DFT results

Compound, Case, Functional, Remark, E_act (adsorbed reactants → TS) [eV], Energy of the activated complex with the isolated reactants taken as zero [eV], ΔE‡_rev (adsorbed products → TS) [eV], "Overall barrier for reaction and desorption, taken as the largest uphill energy difference from any earlier to any later state [eV]"
"hydroxylated α-cristobalite SiO2(101) (single silanols, 4.9 OH/nm²)", "reaction O-H* + Si2Cl6 + H2O → O-Si(SiCl3)Cl2* + HCl + H2O (first ligand exchange; SiCl3 = trichlorosilyl), periodic cell with a 1.63 nm² cross section", r²SCAN+rVV10, this method missed its lab check on barriers, 0.53, -0.88, 0.69, 1.02